DFT results

At the hybrid DFT (HSE06) level, RaCoF6 (P-1) shows a theoretical band gap of 3.78 eV.